Computed values

| Formula | Space group | Case | Functional | Remark | Calculated bandgap [eV] | observed |
|---|---|---|---|---|---|---|
| Au3Ag | I4/mmm, #139 | - | r2SCAN | - | 0.00 | - |
| Pb2Zn3S2Se3 | Imm2, #44 | lattice fixed to that of Cd2Zn3S2Se3 | HSE06 | - | 0.52 | - |
| pyrochlore In2Ge2O7 | - | +1.5% biaxial strain parallel to (111) | HSE06 | - | 3.03 | unstrained In2Ge2O7 (C2/m): band gap = 4.43 eV |
| Sr3PbH2 | Cmcm, #63 | lattice fixed to that of Ca3PbH2 | HISS | - | 0.74 | - |
| BaLaFeTiO6 | I-4, #82 | - | r2SCAN | not the ground state | 1.15 | - |
| Sr3MgO | Pm-3m | - | r2SCAN | - | 0.00 | - |
| Te2Se | P6_3mc, #186 | +3% strain along [0001], no Poisson relaxation | HSE06+D3 | - | 0.93 | - |
| RbFeI3 | P6_3/mmc, #194 | up-down-up-down spin configuration | LDA | - | 0.00 | - |